DFT results

Within HSE06-D3(BJ)//r²SCAN+rVV10, a neutral In atom on Ga's site in clean GaAs(001)-c(4×4)β, strained by −3.0% in its plane (1.20 nm² cell) (remark: r2SCAN+rVV10 missed its lab check) is found to have a segregation energy from the ninth to the third atomic layer (negative if favourable) of -0.25 eV, an E_seg (atomic layer 9 → 5, negative = favorable) of -0.05 eV and a segregation energy from the ninth to the seventh atomic layer (negative if favorable) of -0.04 eV.